formula; space group; case; functional; remark; result
reaction [Cu(H₂O)₆]²⁺ + C₃H₁₀N₂ ⇌ [Cu(C₃H₁₀N₂)(H₂O)₃]²⁺ + 3 H₂O in aqueous solution; -; ligand, in any protonation state: 1,3-diaminopropane; ωB97M-V/SMD//B3LYP-D4 with 12 explicit outer waters; "this method missed its lab check; the method's mean absolute error on like measurements is 1.8 log units"; "log K for binding at 25 °C 13.9; standard reaction Gibbs energy at 25 °C -79.5 kJ/mol"
Rh2Si; Pnma; interstitial Rh; RPBE; the same calculation in r2SCAN missed its lab check on diffusion in compounds; "Em (∥ a) 0.53 eV; activation energy for diffusion along a (formation + migration), stoichiometric crystal at 300 °C 4.34 eV; migration energy Em (∥ b) 0.30 eV; activation energy for diffusion along b (formation + migration), stoichiometric crystal at 300 °C 4.11 eV; migration energy along the c axis 0.52 eV; activation energy for diffusion along c (formation + migration), stoichiometric crystal at 300 °C 4.33 eV"
bare tungsten(110); -; "reaction SiH3(NiPr2) → SiH3* + NiPr2* (SiH3(NiPr2) = (diisopropylamino)silane) at a full inhibitor layer of butanethiol (bound by BuSH → C4H9* + S* + ½ H2; 2.7 per nm²), 1.48 nm² cell"; optB88-vdW//r2SCAN+rVV10; "not checked against measurements; an unconfirmed saddle; the inhibitors move aside, over an unknown barrier"; "TS energy relative to separated reactants 0.31 eV; reaction barrier from the adsorbed state 1.75 eV; ΔETS, inhibited minus uninhibited surface, each at its best site 2.72 eV"
a shorted capacitor of tetragonal (P4mm) BaTiO3 (001) between Ni-ended NiAl(001) electrodes; -; 17 cation planes thick, ending in TiO2, CsCl-type NiAl strained to fit the film, abrupt single-domain model, planes counted from the interface that the polarization points away from; r2SCAN+rVV10; not checked against measurements; "polar cation–anion offset (out of plane, cation plane no. 7) 0.11 Å; polar cation–anion offset (out of plane, cation plane no. 8) 0.09 Å; polar cation–anion offset (out of plane, cation plane no. 9) 0.11 Å; polar cation–anion offset (out of plane, cation plane no. 10) 0.09 Å; polar cation–anion offset (out of plane, cation plane no. 11) 0.11 Å; polar cation–anion offset (out of plane, cation plane no. 12) 0.09 Å"
EtCpH* → EtCp* + H* on the Ru(101̄5) surface; -; EtCpH: 1-ethylcyclopentadiene; optB88-vdW//rev-vdW-DF2; not checked against measurements; ΔE of reaction with adsorbates at infinite separation -0.32 eV
amorphous In-Zn oxide (In:Zn = 1:1); -; "O atom (bonded to 3 In and 1 Zn; 2.99 Å from the defect) at an O vacancy holding one H (charge +1; as H on metal; the missing O was bonded to 2 In and 1 Zn; nearest metals In at 2.0 Å, Zn at 2.1 Å, In at 2.2 Å, In at 3.1 Å and Zn at 3.7 Å)"; LAK on r2SCAN geometries; "such values missed their lab check; a learned potential made the glass"; ¹⁷O quadrupole coupling constant (C_Q) 1.80 MHz
single gas-phase pair of neutral Cl and Kr atoms; -; lowest electronic state found; scalar-relativistic r2SCAN; -; "energy gap between the two lowest electronic configurations found at 1.3 Å 1 eV; energy gap between the two lowest electronic configurations found at 2.6 Å 0.96 eV; energy gap between the two lowest electronic configurations found at 2.8 Å 0.58 eV"
reduced-density amorphous InGaZnO₄ (ρ = 5.24 g cm⁻³); -; "O atom (bonded to 2 In, 1 Ga and 1 Zn; 2.58 Å from the defect) at interstitial H (charge -1; as H on metal; nearest metals In at 1.8 Å, In at 1.9 Å, Zn at 2.8 Å, Zn at 3.0 Å and Zn at 3.3 Å)"; HSE06 on r2SCAN geometries; "such values missed their lab check; a learned potential made the glass; usually not the lowest form at this charge; includes a lasting rearrangement of the glass"; ¹⁷O quadrupole coupling constant (C_Q) 1.43 MHz
amorphous phase of In-Ga-Zn-O with 4:2:3 cation stoichiometry; -; O atom (bonded to 1 In, 1 Ga and 1 Zn at 1.85 to 2.14 Å), defect-free, quenched sample 4; LAK on r2SCAN geometries; "such values missed their lab check; a learned potential made the glass"; ¹⁷O quadrupole coupling constant (C_Q) 4.67 MHz
a-HfO₂ with an OH site density of 6.7 sites/nm²; -; "reaction Ru(tmm)(CO)3 → Ru(tmm)(CO)2* + CO (Ru(tmm)(CO)3 = tricarbonyl(trimethylenemethane)ruthenium) at a full inhibitor layer of 3-hexyne (bound by hexyne + H* → C6H11*; 2.5 per nm²), 1.19 nm² cell"; HSE06-D3(BJ)//r2SCAN+rVV10; "not checked against measurements; a higher saddle may lie on the way; from a constrained structure, not a true saddle; one patch of a glass that a learned potential made"; "TS energy relative to separated reactants 3.11 eV; reaction barrier from the adsorbed state 3.71 eV; ΔETS, inhibited minus uninhibited surface, each at its best site 2.40 eV"
F_S in free-standing monolayer 2H-MoS₂; -; -; r2SCAN+rVV10 + spin-orbit coupling; such values missed their lab check; "(+/0) thermodynamic transition level above the valence band edge 0.89 eV; (+/0) thermodynamic transition level below the conduction band edge 0.83 eV; charge-state transition energy E(+1/0) on the absolute vacuum scale -5.23 eV; (0/-) thermodynamic transition level above the valence band edge 1.99 eV; (0/-) thermodynamic transition level below the conduction band edge -0.26 eV; charge-state transition energy E(0/-1) on the absolute vacuum scale -4.14 eV"
gaseous Mo(C6H6)⁻; -; doublet, anion of: (benzene)molybdenum; ωB97X-D3(BJ); -; centre-to-ligand Mo–C distance 2.173 Å
a-SiO₂ with an OH site density of 4.1 sites/nm²; -; "reaction O-H* + Hf(NMe2)4 → O-Hf(NMe2)3* + HNMe2 (Hf(NMe2)4 = tetrakis(dimethylamido)hafnium) at a full inhibitor layer of 1,2,4-triazole (bound by triazole + OH* → C2H2N3* + H2O; 3.4 per nm²), less one molecule per cell,, 1.45 nm² cell"; ωB97M-V//r2SCAN+rVV10; "not checked against measurements; one patch of a glass that a learned potential made; the slab has a lower form"; "reaction energy from the separated reactants to the adsorbed products -1.90 eV; net reaction energy with reactants and products at infinite separation -1.39 eV"
alpha-alumina; -; interstitial N atom, charge -3, no free-carrier scattering, averaged over directions; r2SCAN + T-matrix and Boltzmann transport; "this method missed its lab check on dopants that give free carriers; the defect's scattering is probably a little low"; "defect concentration nd that lowers κL by 10% at 300 K 2.2e+19 cm⁻³; defect concentration nd that lowers κL by 50% at 300 K 4e+20 cm⁻³"
clean (0001) surface of cobalt; -; "surface Co atom (bonded to 9 Co, and to Si of the adsorbate; level with the adsorbate-free surface's top heavy atom; one of 3 alike) beside reacted SiH2I2 (split into SiH (on Co), H (on Co) and 2 × I (on Co)), coverage 1.19 per nm²"; r2SCAN on r2SCAN+rVV10 geometries; other products may be lower; "initial-state Bader charge of Co (no core hole) -0.13 e; Bader charge on Co in the core-hole state, including the charge of the hole -0.20 e; ground-state local spin moment of Co 1.65 μ_B; μ_spin(Co) with the core hole 0.34 μ_B"
gas-phase reaction Se(OiPr)2 → SeH(OiPr) + Me2CO; -; -; CCSD(T)//PBE0-D3(BJ); not checked against measurements; single-step barrier height in enthalpy at 298 K 227.7 kJ/mol
wurtzite cadmium sulfide; -; Mg on the Cd site, with the pure elements as reservoirs; HSE06; not checked against measurements; "defect formation enthalpy with the Fermi energy at midgap -1.62 eV; defect charge state q (EF at midgap) 0.00 e; formation energy at the VBM for charge state 0 -1.62 eV"
4H-silicon carbide; -; Ni on the Si site, in its lowest form at each charge; DD-r2SCAN; not checked against measurements; "relaxation volume ΔV_rel of the 0 charge state 1.9 Å^3; slope of the defect formation energy versus biaxial strain in the (001) plane (tensile positive) for charge state 0 -17 meV/%; dE_f/dε for uniaxial stress ∥ [100] (ε > 0 in tension, q = 0, min. over orientations) -50 meV/%; dE_f/dε for uniaxial stress ∥ [100] (ε > 0 in tension, q = 0, max. over orientations) 15 meV/%"
gas-phase dissociative ionization e⁻ + MgCp(NCO) → Mg(NCO) + Cp⁺ + 2 e⁻; -; -; ωB97M-V//ωB97X-D3(BJ); not checked against measurements; minimum energy thermochemically required for the reaction at 0 K 11.97 eV
CH₃ on the Al-terminated (001) surface of θ-phase CuAl₂; -; -; RPBE//rev-vdW-DF2; the same calculation in rev-vdW-DF2 missed its lab check on binding energies; "Gibbs adsorption energy within the harmonic approximation at 200 °C and 10 Pa -0.79 eV; Gibbs adsorption energy within the harmonic approximation at 300 °C and 10 Pa -0.57 eV; Gibbs adsorption energy within the harmonic approximation at 400 °C and 10 Pa -0.35 eV"
clean Si(111)-2×2 with adatoms; -; band of the Si-H stretch of SiH bonded to three Si (one mode per cell) at the reacting site after the step GeH4(g) → GeH3* + H* (at an adatom and the nearest rest atom (bare Si and bare Si)), 1.5 nm² cell; r2SCAN+rVV10; the product may have lower forms; "harmonic vibrational frequency 2149 cm⁻¹; anharmonic vibrational frequency in the Morse approximation 2069 cm⁻¹; vibrational wavenumber in the harmonic approximation with hydrogen exchanged for deuterium 1545 cm⁻¹"
conversion of the ring species cyclo[C(CCH)CCHCHCH]* to cyclo[C(CC)CCHCHCH]* with release of H* onto Al/Ni-terminated NiAl(110); -; -; optB88-vdW//rev-vdW-DF2; not checked against measurements; ΔE of reaction with adsorbates at infinite separation 0.25 eV
loss of one I atom from adsorbed SiIOCH₃ to the surface, forming SiOCH₃* and I*, on Si-terminated NbSi₂(101̄2); -; -; rev-vdW-DF2; "this method missed its lab check; the surface itself rearranges"; activation barrier relative to the adsorbed reactant 0.13 eV
tetragonal molybdenum disilicide; I4/mmm, #139; Zr on the Si site; RPBE; not checked against measurements; "relative formation energy of Zr (most stable site = 0) under extreme Mo-rich conditions, at which a native defect forms at no energy cost 0.00 eV; relative formation energy of Zr (most stable site = 0) under extreme Si-rich conditions, at which a native defect forms at no energy cost 5.51 eV; relative formation energy of Zr (most stable site = 0) at chemical potentials midway between the two limits 1.49 eV"
gas-phase dissociative electron attachment e⁻ + NiCp2 → NiCp + Cp⁻; -; -; B2GP-PLYP-D3(BJ)//ωB97X-D3(BJ); not checked against measurements; minimum energy thermochemically required for the reaction at 0 K 1.17 eV
cubic iridium; Fm3̄m, #225; unsupported 1.11-nm-thick nanosheet with (111) faces, made, 5 atomic layers, with 7.8 H atoms/nm² adsorbed in an ordered layer on the top face; PBEsol + non-self-consistent spin-orbit coupling on rescaled r2SCAN geometries; -; DOS(EF) normalised by the number of atoms in the conductor 1.06 states/(eV atom)
β-WB; Cmcm; r2SCAN structure, axes c < a < b; HSE06; -; "specific Sharvin conductance, (001) plane 1.23 ×10¹⁵ S/m²; specific Sharvin conductance, (100) plane 0.878 ×10¹⁵ S/m²; specific Sharvin conductance, (010) plane 0.947 ×10¹⁵ S/m²; specific Sharvin conductance, (110) plane 0.900 ×10¹⁵ S/m²; specific Sharvin conductance, (101) plane 1.03 ×10¹⁵ S/m²; specific Sharvin conductance, (011) plane 1.19 ×10¹⁵ S/m²"
c-indium oxide; -; interstitial Ni atom; r2SCAN with HSE06 band edges; "a lower state may be missing; a further charge may be stable"; lowest stable charge state 1 e
a-Si₃N₄ with 4.3 NH₂/nm² and 4.3 NH/nm²; -; "reaction [C2H3O2]* + TiCl4 → Cl* + [C2H3O2]TiCl3 at a full inhibitor layer of acetic acid (bound by AcOH + NH2* → C2H3O2* + NH3; 4.3 per nm²), less one molecule per cell,, 1.16 nm² cell, gas at 10 Pa"; transition-state theory on ωB97M-V//r2SCAN+rVV10; "not checked against measurements; its edge-sharing tetrahedra may be unusually reactive; one patch of a glass that a learned potential made; the slab has a lower form; with estimated vibrations"; decadic logarithm of the rate coefficient in s⁻¹ for reaction out of the adsorbed state at 250 °C -8.3
conversion of adsorbed CH₃C(CH₂)N and adsorbed oxygen into adsorbed CH₃C(CH)N and adsorbed OH on Ni(111); -; -; RPBE//rev-vdW-DF2; -; reaction barrier referenced to the separately adsorbed reactants 1.33 eV
zinc-blende BP; F-43m; Y on B's site; r2SCAN with HSE06 band edges; such peaks were too low in GaN; luminescence peak if a centre of charge +1 captures an electron radiatively 0.85 eV
amorphous indium-zinc oxide (1:2 In:Zn); -; "O atom (neighbours Zn at 1.95 Å (which has 4 O), Zn at 2.00 Å (4 O), In at 2.20 Å (4 O), In at 2.23 Å (6 O); 3.61 Å from the defect) at an O vacancy (charge +1; the missing O was bonded to 2 In and 2 Zn; nearest metals In at 1.8 Å, Zn at 2.0 Å, In at 2.6 Å, Zn at 3.0 Å and Zn at 3.0 Å)"; HSE06 on r2SCAN geometries; "a learned potential made the glass; this form is never the stable one in HSE06"; "s-like net spin within the atom's PAW radius 0.005 electrons; p component of the local spin magnetization in the PAW sphere 0.069 electrons"